Computed values

WSSe bilayer, AbA AbA stacked, layers S-W-Se (lower) and Se-W-S (upper) counted from the bottom, at +4% biaxial strain, sites lettered from the bottom, anions in capitals; r2SCAN+rVV10 (remark: not checked against measurements); ΔE relative to AbA BcB stacking: 71.92 meV per unit cell; interlayer distance between facing atomic planes: 3.906 Å
a bilayer of H-WSTe (S-W-Te from the bottom) on H-WSTe (Te-W-S from the bottom) with its upper layer shifted 1/6 of the cell's long diagonal from AbA AbA stacking, sites lettered from the bottom, anions in capitals, AbA BcB is at 1/3; r2SCAN+rVV10 (remark: not checked against measurements); ΔE relative to AbA BcB stacking: 52.67 meV per unit cell; interlayer distance between facing atomic planes: 3.408 Å; out-of-plane potential difference (top minus bottom, in vacuum): -12.7 mV